r2SCAN+rVV10 gives CsK2Ag3P2 (R-3m) an avg. Bader vol. (Cs) of 36.5 Å^3, an avg. Bader vol. (K) of 21.0 Å^3, an avg. Bader vol. (Ag) of 24.4 Å^3 and an avg. Bader vol. (P) of 31.8 Å^3.